First-principles data

[GGA-PBE] tetragonal VLaO₂S (#123) (remark: not the ground state): calculated density = 5.691 g/cm³, avg. NN distance rNN = 2.222 Å, length of lattice vector a = 3.970 Å, unit cell dimension c = 4.702 Å, average distance from the V site to its 4 nearest neighbors = 1.985 Å
[LAK] monoclinic Ta₃Ge₄Si₂ (#5), sheared by +1.5% between the [010] and [001] axes: DOS within ~0.2 eV of EF = 0.347 states/eV per atom
[r²SCAN+D3(BJ)] monoclinic lanthanum lutetium sulfide (LaLuS₃) (#12): calculated band gap Eg = 2.24 eV
[CHGNet 0.3.0 (machine-learned potential)] HfVO4 (Cmmm), -1.5% biaxial strain in the (001) plane: cell volume per atom = 11.3 Å3/atom
[GGA-PBEsol] 3C-SiC, +1.5% equibiaxial strain in (001): calculated minimum direct band gap = 4.390 eV; vs measured: unstrained SiC (cubic, F-43m): smallest direct gap 6.0 eV (300 K)
[BLYP] YCrO3 (Pnma), +3% biaxial strain in the (001) plane (remark: not the ground state): net magnetic moment μ = 0.60 μB per atom
[PBE+U] RbGdMo2O8 (C2/c): formation energy from the elements = -2.57 eV/atom
[GGA-PBE] NiAs-type PdSb, initial space group P63/mmc: bulk modulus K = 105 GPa
[GGA-PBE] trigonal gallium aluminum antimonide (Ga₅AlSb₆) (#156), under 6 GPa: calculated band gap Eg = 0.49 eV
[GGA-PBEsol] CuZr (Pm-3m), +1.6% uniaxial strain along [110] (remark: doubtful): net magnetic moment μ = 0.06 μB per atom
[GGA-PBEsol] monoclinic tantalum hafnium carbide (TaHfC₂) (#12) (remark: doubtful): DOS within ~0.4 eV of EF = 0.280 states/eV per atom
[PET-OMat-S+D3(BJ) (machine-learned potential)] tetragonal CaNa₂OF₂ (#123), -1% equibiaxial strain in (001): cell volume per atom = 16.2 Å3/atom
[RPBE] TiSi2O6 (C222) (remark: doubtful): electron band mass = 3.47 m0
[GGA-PBEsol] tetragonal Bi₂GdO₄I (#123), under 6 GPa: volumetric strain = -7.309 %
[DFT-LDA] tetragonal ordered Hf₀.₅Zr₀.₅C (#123), -1.5% [100] uniaxial strain: cell volume per atom = 12.2 Å3/atom
[GGA-PBEsol] cubic perovskite TiBaO₃ (remark: doubtful): harmonic average of the effective mass of holes over crystal directions = 1.159 m0
[GGA-PBE] trigonal tantalum vanadium chromium carbide (TaVCrC) (#164), under 6 GPa: DOS within ~0.2 eV of EF = 0.665 states/eV per atom
[RPBE] cubic Ag-Zn-Sn compound AgZn₂Sn (#216) (remark: doubtful: the k-mesh, or the interpolation on it, may be too coarse): DOS within ~0.2 eV of EF = 0.478 states/eV per atom
[GGA-PBE] tetragonal Nb₃GeO₈ (#123) (remark: doubtful): unit cell dimension c = 10.27 Å
[GGA-PBE] β-GeTe: calculated band gap Eg = 0.18 eV; vs measured: GeTe (R3m): optical gap 0.8 eV (crystalline, approximate absorption edge, probably Burstein-shifted above the true gap)
[GGA-PBE] hexagonal SiO₂ (#180): calculated band gap Eg = 5.46 eV; vs measured: SiO2 (amorphous, fused silica): band gap 8.9 eV
[GGA-PBE] tetragonal Ru-Ni compound Ru₃Ni₂ (#123) (remark: doubtful): DOS within ~0.2 eV of EF = 1.390 states/eV per atom
[GGA-PBE] orthorhombic AlB₇N₈ (#38): calculated band gap Eg = 3.00 eV
[DFT-LDA] zinc-blende Sn₀.₅Ge₀.₅: cell volume per atom = 27.8 Å3/atom
[MACE-MPA-0 (machine-learned potential)] tetragonal Fe-Co-Pt-Ni compound Fe₂Co₂PtNi₃ (#99), -3% [001] uniaxial strain: cell volume per atom = 11.8 Å3/atom
[GGA-PBEsol] orthorhombic Co-Pt-Cu-Al compound Co₃Pt₂Cu₃Al₈ (#25), +2.4% equibiaxial strain in (001): calculated band gap Eg = 0.00 eV
[GGA-PBEsol] tetragonal AgGdOSe (#109): calculated density = 7.877 g/cm³, avg. NN distance rNN = 2.344 Å, length of lattice vector a = 5.335 Å, unit cell dimension c = 10.67 Å, average distance from the O site to its 6 nearest neighbors = 2.570 Å
[DFT-LDA] Pb2MgF6 (P-3m1): calculated minimum direct band gap = 4.579 eV
[PW91] trigonal ordered Sn₀.₅Si₀.₅C (#156), -1% [0001] uniaxial strain: electron band mass = 0.40 m0
[GGA-PBEsol] Cd2SnO4 (Fd-3m): formation energy from the elements = -1.27 eV/atom
[GGA-PBEsol] orthorhombic ordered Sn₀.₅Ge₀.₅O₂ (#65): length of lattice vector a = 6.450 Å, lattice constant b = 6.562 Å, unit cell dimension c = 3.060 Å, calculated density = 6.547 g/cm³, avg. NN distance rNN = 1.929 Å, min. Ge–1NN distance = 1.883 Å
[GGA-PBEsol] trigonal ordered Cs₀.₅K₀.₅Br (#164), -0.75% equibiaxial strain in (0001): εzz (z normal to the (0001) plane) = 0.529 %